Simulation summary

Compound & Case & Theory & Remark & Result \\
\hline
NiCl$_2$(10$\bar{1}$4) facet & reaction Ni(Me2amd)* + Cl* → Ni vacancy + NiCl(Me2amd)(g) (Me2amd = N,N'-dimethylacetamidinate) at a top Ni atom (originally bonded to 5 Cl), periodic surface cell, 1.44 nm² in area & rev-vdW-DF2//r2SCAN+rVV10 & not checked against measurements; its electronic state is in doubt & desorption energy of the etching product 2.85 eV \\
InGaZnO$_4$ (amorphous, quench rate = 270 K/ps) & O atom (bonded to 1 In and 2 Ga; 2.26 Å from the defect) at an O vacancy (charge +2; the missing O was bonded to 3 In and 1 Ga; nearest metals In at 2.2 Å, In at 2.3 Å, Ga at 2.3 Å, In at 2.7 Å and In at 3.4 Å) & LAK on r2SCAN geometries & such values missed their lab check; a learned potential made the glass; the structure isn't a minimum in HSE06 & C_Q (e²qQ/h) of ¹⁷O 5.42 MHz \\